{"compound": "silicon (Si)", "system": "Nb_Si center, charge 0, spin 1/2, about D2d symmetry, nucleus: Si with 3 Si at 2.34 to 2.35 Å and 1 Nb at 2.51 Å, 2.51 Å from the atom with the most spin, mean of 4 alike", "method": "DD-PBE0 on HSE06 geometries", "remark": "the isotropic part lacks core polarization", "isotropic hyperfine constant a(²⁹Si) [MHz]": 26.8, "anisotropic ²⁹Si hyperfine constant b (A∥ = a + 2b) [MHz]": 1.03}